Simulation summary

CoPt4Ni3Si8 (Pm), Zn substituting for Pt (site 1 of 4), 1 in 8 | HSE06 hybrid DFT (remark: doubtful: it includes the strain energy of another functional's geometry) | substitutional energy: 2.74 eV
tetragonal AlPt3 (P4/mbm, no. 127), Au substitutional on Al, 1/8 substitution | SevenNet-l3i5 (machine-learned potential) | substitutional energy: 3.29 eV
Tl2Cr2PbO8 (R-3m), Sn substituting for Cr, 1 in 4 | r2SCAN+rVV10 | substitutional energy: 5.29 eV
Al3Ca2Rh (R-3m, no. 166), La substitutional on Ca, 1/8 substitution | PET-OMat-S (machine-learned potential) | substitutional energy: -0.26 eV
1T'-tantalum ditelluride (C2/m, no. 12), Hf substitutional on Ta (site 1 of 2), 1/9 substitution | TM (remark: doubtful: it includes the strain energy of another functional's geometry) | substitutional energy: -0.84 eV
Rh2Si (Pnma, no. 62), Ga substitutional on Si, 1/8 substitution | PET-OMat-S (machine-learned potential) | substitutional energy: 0.92 eV
CaIn4La2Sr (R-3m, no. 166), Ga substitutional on In (14-fold site), 1/16 substitution | HSE06 hybrid DFT | substitutional energy: 0.13 eV
Sn2TiO4 (P42/mbc), As substituting for Ti, 1 in 4 | HSE06 hybrid DFT (remark: doubtful: it includes the strain energy of another functional's geometry) | substitutional energy: 7.38 eV
As4BGa2In (R3m, no. 160), Hg substitutional on In, 1/4 substitution | PET-OMat-S (machine-learned potential) | substitutional energy: 0.72 eV
Al7InN8 (Pm, no. 6), C substitutional on N (site 2 of 8), 1/16 substitution | HSE06 hybrid DFT (remark: doubtful: it includes the strain energy of another functional's geometry) | substitutional energy: 4.87 eV
Cl5RbSn2 (Fmmm, no. 69), Sb substitutional on Sn, 1/8 substitution | r2SCAN meta-GGA | substitutional energy: 1.63 eV
LiH2OCl (Pmma), Br substituting for Cl, 1 in 8 | GGA-PBEsol | substitutional energy: 0.40 eV
CaLaP2Pd5 (P4/mmm, no. 123), Sr substitutional on Ca, 1/4 substitution | r2SCAN meta-GGA | substitutional energy: 0.63 eV
CdCu2S3SeSi (Cm, no. 8), As substitutional on S (site 1 of 2), 1/12 substitution | SOGGA11 | substitutional energy: 1.34 eV
rock-salt NbC (Fm-3m), In substituting for Nb, 1 in 16 | r2SCAN+SOC | substitutional energy: 5.20 eV
NbW2 (Fd-3m, no. 227), Hf substitutional on Nb, 1/8 substitution | r2SCAN meta-GGA | substitutional energy: -1.03 eV
chalcopyrite zinc tin arsenide, S substitutional on As, 1/16 substitution | GGA-PBEsol | substitutional energy: -0.11 eV
skutterudite iridium triphosphide (Im-3, no. 204), Sn substitutional on P, 1/24 substitution | r2SCAN meta-GGA | substitutional energy: 2.10 eV
C4OTi5 (R-3m, no. 166), Cl substitutional on C (site 1 of 2), 1/16 substitution | MACE-MPA-0 (machine-learned potential) | substitutional energy: 1.55 eV
kagome-staircase nickel orthovanadate, Fe substitutional on Ni (site 2 of 2), 1/6 substitution | r2SCAN meta-GGA | substitutional energy: -0.29 eV
AlGe7Hf4 (C2, no. 5), Zn substitutional on Al, 1/4 substitution | SOGGA11 (remark: doubtful: it includes the strain energy of another functional's geometry) | substitutional energy: 0.44 eV
SiTa3 (P1, no. 1), Sc substitutional on Ta (4-fold site), 1/24 substitution | r2SCAN meta-GGA | substitutional energy: 0.09 eV
IrSi3Y (I4mm, no. 107), As substitutional on Si (5-fold site), 1/15 substitution | r2SCAN+D3(BJ)+SOC (remark: doubtful: it includes the strain energy of another functional's geometry) | substitutional energy: 0.17 eV
AgIn5S4Se4 (P-42m, no. 111), P substitutional on Se, 1/8 substitution | vdW-DF2 (remark: doubtful: it includes the strain energy of another functional's geometry) | substitutional energy: 1.31 eV
Y2AuZn5 (P21/m), Sn substituting for Zn (6-fold site), 1 in 20 | GGA-PBEsol | substitutional energy: -0.17 eV
lead dioxide (PbO2) (Pnma, no. 62), Zr substitutional on Pb, 1/8 substitution | r2SCAN meta-GGA | substitutional energy: -8.08 eV
MgVO3 (Cmcm), Ni substituting for Mg, 1 in 6 | r2SCAN+rVV10 | substitutional energy: 4.16 eV
TeY8 (P-62m, no. 189), Bi substitutional on Y (12-fold site), 1/24 substitution | vdW-DF3-opt2 | substitutional energy: -0.71 eV
AgAu2Ga2Sc (P-3m1, no. 164), Zr substitutional on Sc, 1/6 substitution | HSE06 hybrid DFT | substitutional energy: 0.50 eV
Cu3Au-type Pt3Ti, Ba substitutional on Ti, 1/8 substitution | HSE06 hybrid DFT (remark: doubtful) | substitutional energy: 3.39 eV
GeLa6Te5 (C2/m, no. 12), Se substitutional on Te (site 3 of 3), 1/15 substitution | r2SCAN+SOC (remark: doubtful: it includes the strain energy of another functional's geometry) | substitutional energy: -0.62 eV
BiO6Y3 (R-3, no. 148), In substitutional on Y, 1/12 substitution | GGA-PBEsol | substitutional energy: 5.37 eV